Calculated properties

Compound & Symmetry & System & Method & Remark & Average DOS within approximately ±0.4 eV of the Fermi level [states/eV per atom] \\
\hline
Ca$_2$Cu & Pnma, orthorhombic & - & DFT-LDA & - & 0.706 \\
C$_{10}$H$_8$Cl$_2$AuI$_2$N$_2$ & P$\bar{1}$, triclinic & - & HSE06+D3(BJ) & doubtful: a missing or small moment may come from starting with too little spin, or none & 0.104 \\
TiNbAlC & P$\bar{6}$m2, hexagonal & - & rSCAN & - & 0.349 \\
AgIn$_5$ & I4/mcm, tetragonal & pressure: 2 GPa & DFT (r2SCAN) & - & 0.336 \\